{"formula": "AgTi2Te4 (silver titanium telluride)", "sg": "#10", "xc": "HSE06", "theoretical band gap [eV]": 0.00}
{"formula": "Pb2Ge(SeO3)4", "sg": "P21/c", "xc": "r²SCAN + spin-orbit coupling", "valence spin splitting [meV]": 0.00, "valence spin splitting coefficient α [eV Å]": 0.00, "conduction spin splitting [meV]": 0.00, "conduction spin splitting coefficient α [eV Å]": 0.00}
{"formula": "Y3NiRh2 intermetallic", "sg": "#123", "xc": "r2SCAN", "states at the Fermi level [per eV per atom]": 0.53}
{"formula": "MnRhZnGa", "sg": "F-43m", "xc": "r2SCAN", "net moment [μB per atom]": 0.94}
{"formula": "Ba3YAl2O8", "sg": "P2/c", "xc": "r2SCAN", "effective density of valence states at 300 K [per cm³]": 4.1e+20, "distance to the next valence band of its spin [eV]": 0.00, "distance to the valence top of the other spin [eV]": 0.04}
{"formula": "MgCrIr4Ga2 intermetallic", "sg": "#123", "xc": "r2SCAN", "elastic constant (C11) [GPa]": 412, "elastic constant (C12) [GPa]": 120, "elastic constant (C13) [GPa]": 161, "elastic constant (C33) [GPa]": 359, "elastic constant (C44) [GPa]": 146, "elastic constant (C66) [GPa]": 88.6}
{"formula": "Yb-124 (Ba2YbCu4O8)", "xc": "r2SCAN", "mean Bader charge (Ba) [e]": 1.57, "mean Bader charge (Yb) [e]": 2.13, "mean Bader charge (Cu) [e]": 1.11, "mean Bader charge (O) [e]": -1.21}
{"formula": "HfCl2F2", "sg": "#13", "xc": "r²SCAN+rVV10", "energy of formation [eV per atom]": -3.05}
{"formula": "K3SbTe3", "sg": "P213", "xc": "r²SCAN+rVV10", "electrons per atom (filled shells, K 3p)": 6.0, "band centre from the valence band top (filled shells, K 3p) [eV]": -13.46, "electrons per atom (filled shells, Sb 5s)": 1.8, "band centre from the valence band top (filled shells, Sb 5s) [eV]": -8.63, "electrons per atom (filled shells, Sb 5p)": 2.9, "electrons per atom (filled shells, Te 5s)": 1.8}
{"formula": "Bi2InNbO7 (bismuth indium niobium oxide)", "sg": "#74", "xc": "r2SCAN", "mean Bader charge (Bi) [e]": 2.01, "mean Bader charge (In) [e]": 1.99, "mean Bader charge (Nb) [e]": 2.91, "mean Bader charge (O) [e]": -1.27}
{"formula": "Co2CrIn Heusler alloy", "xc": "r2SCAN", "theoretical band gap [eV]": 0.00}
{"formula": "NbPt5Zn4 intermetallic", "sg": "#123", "xc": "r2SCAN", "theoretical band gap [eV]": 0.00}
{"formula": "C32H20CrF10O4P2", "sg": "#2", "xc": "r²SCAN+rVV10", "volume [Å³ per atom]": 10.9}
{"formula": "K3Np2PuTe6", "sg": "C2/m", "xc": "r²SCAN+rVV10", "other spins edge below the valence band top [eV]": 0.85, "other spins edge above the conduction band bottom [eV]": 0.87}
{"formula": "SrCaYRuO6", "sg": "#7", "xc": "r2SCAN", "Curie Weiss temperature [K]": -160}
{"formula": "CsHgAlF6 (cesium mercury aluminum fluoride)", "sg": "#74", "xc": "r²SCAN shifted to the HSE06 gap", "onset of direct absorption at 1 per μm [eV]": 5.64, "theoretical onset above band gap [eV]": 1.06, "onset of direct absorption at 10 per μm [eV]": 6.25, "direct absorption at 589 nm [per μm]": 0.00, "efficiency of an ideal solar cell 0.5 μm thick by direct absorption [%]": 0.0}